Calculated properties

clean (0001)-oriented rhenium surface, recoil ejection of Re from the surface, kick along the outward normal to the Re atom, which has 9 Re-Re bonds to the surface and is outermost, 0.79 nm² cell at 0 K; r2SCAN meta-GGA; mean length of its Re-Re bonds to the surface (before the kick): 2.71 Å; Bader charge on the kicked Re atom before the kick: -0.06 e; mean Bader charge on the bonded Re neighbors before the kick: -0.02 e